First-principles data

At the PBEsol level, an ultrathin sheet of arsenic(III) sulfide shows a CBM depth below vacuum of 3.82 eV.
According to SevenNet-l3i5+D3(BJ) (machine-learned potential), Se_{i}⁰ in selenium [#152] (in-plane strain: -0.8% biaxial, plane: (0001), cell size: 27 atoms, μi = μi(pure element)) has a formation enthalpy of 1.22 eV.